First-principles data

## Ag6InSn (space group P-6m2)
r2SCAN results
density of states within about 0.4 eV of the Fermi energy: 0.277 states/eV per atom

## Mn7Fe9 (space group Pm-3m), Mo at the Fe position (next to 8 Fe), 1 of 18 replaced
mBEEF results
density of states within about 0.4 eV of the Fermi energy: 0.722 states/eV per atom
spin polarization near the Fermi level: 73.10 %
total magnetization of the cell: 49.06 μB
largest local magnetic moment (spin contribution): 3.044 μB

## V2Pd9Al (space group P4/mmm), W at the vanadium position, 1 of 8 replaced
BEEF-vdW results
density of states within about 0.4 eV of the Fermi energy: 0.771 states/eV per atom
spin polarization near the Fermi level: 55.94 %
total magnetization of the cell: 7.822 μB
largest local magnetic moment (spin contribution): 1.349 μB

## La6Rh2CoPt (space group R3), Ag at the Rh position (next to 1 Co and 6 La), 1 of 8 replaced
r2SCAN+SOC results
density of states within about 0.4 eV of the Fermi energy: 0.745 states/eV per atom

## Nb6AsPS12 (space group Pm)
HSE06 results
density of states within about 0.4 eV of the Fermi energy: 0.262 states/eV per atom

## Mg2Sc2Cu (space group I4/mmm), neutral Mg vacancy, 25-atom cell
r2SCAN+rVV10 results
remark: doubtful: the average over energy may be far from the value at the Fermi level itself, and can even change the other way
density of states within about 0.4 eV of the Fermi energy: 0.759 states/eV per atom

## NbWSi3C5 (space group P3m1)
PBEsol results
density of states within about 0.4 eV of the Fermi energy: 0.303 states/eV per atom

## Zr2Pt2Te3Se5 (space group Pm)
HSE06 results
density of states within about 0.4 eV of the Fermi energy: 0.104 states/eV per atom

## TaWMo3N5 (space group P3m1)
HSE06 results
density of states within about 0.4 eV of the Fermi energy: 0.395 states/eV per atom

## CaY2Au3 (space group P4/mmm), Pt substituting for Au (14-fold site), 1 in 12
HISS results
density of states within about 0.4 eV of the Fermi energy: 0.457 states/eV per atom

## CaIn6Sn (space group P4/mmm), Mg substituting for In (site 1 of 2), 1 in 24
N12 results
remark: doubtful
density of states within about 0.4 eV of the Fermi energy: 0.431 states/eV per atom

## WSi (space group P4/nmm), Ge at the Si position, 1 of 16 replaced
OFR2 results
density of states within about 0.4 eV of the Fermi energy: 0.284 states/eV per atom

## Sc4Sb3Te (space group Cmmm), Hf at the Sc position (next to 5 Sb and 1 Te), 1 of 16 replaced
PBEsol results
density of states within about 0.4 eV of the Fermi energy: 0.380 states/eV per atom

## ScGe3 (space group Cmcm)
r2SCAN results
density of states within about 0.4 eV of the Fermi energy: 0.323 states/eV per atom

## Ba2Mg17 (space group R-3m), neutral Mg-site vacancy (10-fold site), 38-atom host supercell
mBEEF results
density of states within about 0.4 eV of the Fermi energy: 0.516 states/eV per atom

## Zn7Al (space group P-6m2), neutral Al-site vacancy, 48-atom host supercell
LDA results
density of states within about 0.4 eV of the Fermi energy: 0.226 states/eV per atom

## Hf7TaC6N2 (space group Cm), neutral Hf-site vacancy (site 6 of 7), 48-atom host supercell
HSE06 results
density of states within about 0.4 eV of the Fermi energy: 0.138 states/eV per atom

## LiCo6Ge6 (space group P-31m)
HSE06 results
density of states within about 0.4 eV of the Fermi energy: 0.249 states/eV per atom

## LaCu4Ga6 (space group P-6m2)
HSE06 results
density of states within about 0.4 eV of the Fermi energy: 0.268 states/eV per atom

## Sc2AlSi2 (space group C2/m)
MS-B86bl results
density of states within about 0.4 eV of the Fermi energy: 0.439 states/eV per atom

## Sc4GaTe2Se (space group P2/m), neutral Te self-interstitial, 32-atom host supercell
HSEsol results
remark: doubtful: a label or description may not fit the structure that was computed
density of states within about 0.4 eV of the Fermi energy: 0.354 states/eV per atom

## NbTi3O8 (space group C2/m)
PBEsol results
density of states within about 0.4 eV of the Fermi energy: 0.470 states/eV per atom

## Nb8Sn (space group I4/mmm)
vdW-DF3-opt1 results
density of states within about 0.4 eV of the Fermi energy: 1.075 states/eV per atom

## VCrFeSi (space group F-43m)
r2SCAN-L results
density of states within about 0.4 eV of the Fermi energy: 0.654 states/eV per atom
spin polarization near the Fermi level: -71.02 %
largest local magnetic moment (spin contribution): 0.881 μB